Simulation summary

With HISS, we obtain for an O vacancy near the interface of nitrided SiO2 on 4H-SiC(11-20) (site in the amorphous SiO2 film, 2.6 Å off interface 1, CN = 2 (Si)) (remark: one site in one model; its rebonding leaves an atom further out short of a bond; not converged with the cell's size; a charge may be bound only by the small cell; the same calculation in HSE06 missed its lab check) a spacing of the (q/q−1) and (q+1/q) charge transition levels, U_eff = ε(q/q−1) − ε(q+1/q), at q = +1 of -2.26 eV.
With TASK, we obtain for a Ga vacancy near the interface of Al2O3 on As-terminated In0.5Ga0.5As(001) (8.4 Å into the In0.5Ga0.5As from interface 2, the lower As-terminated (001) face of In0.5Ga0.5As against Al2O3, at a site bonded to 4 As) (remark: one site in one model; the defect moves or rebonds away from this site; not converged with the cell's size; the same calculation in HSE06 missed its lab check) a spacing of the (q/q−1) and (q+1/q) charge transition levels, U_eff = ε(q/q−1) − ε(q+1/q), at q = 0 of -0.27 eV.